{"compound": "NbMnFeGa", "space_group": "#216", "method": "r²SCAN", "μ_Nb [μB]": -0.70, "μ_Mn [μB]": 3.42, "μ_Fe [μB]": 2.67, "μ_Ga [μB]": -0.04}
{"compound": "Ba2Pd4InAs3", "space_group": "#115", "method": "r²SCAN", "ε_1 at 633 nm": -6.0, "imaginary part of the dielectric function at 633 nm": 10}